Calculated properties

Task: estimate the r2SCAN+rVV10 result for an isolated slab with 8 metal-atom layers built from bulk P42/nmc Hf<sub>0.5</sub>Zr<sub>0.5</sub>O<sub>2</sub> in the (100) orientation ((hkl) relative to a 3.6 Å × 3.6 Å × 5.2 Å cell, planes alternately Hf and Zr, 3 O → 2 N, 1 times per face per 37 Å² cell) (remark: not checked against measurements; the bare film is only metastable; it may have no barrier to the lower form; only metastable).
Answer: formation energy from the clean slab per 2 N substituted for 3 O (NH<sub>3</sub> consumed, H<sub>2</sub>O released, negative if exothermic) 4.519 eV and change in ionization potential relative to the bare film (from the bulk VBM, averaged over both surfaces) -0.89 eV

Task: estimate the r2SCAN on r2SCAN+rVV10 geometries result for an isolated slab with 6 metal-atom layers built from bulk antipolar Pbca HfO<sub>2</sub> in the (010) orientation (orientation given for a 10.0 × 5.2 × 5.0 Å bulk cell, each surface carrying 5 adsorbed H<sub>2</sub>O per 50 Å²) (remark: the same calculation in r2SCAN+rVV10 missed its lab check; the bare film is only metastable).
Answer: mean H<sub>2</sub>O uptake energy per molecule, relative to the adsorbate-free film (negative if downhill) -1.413 eV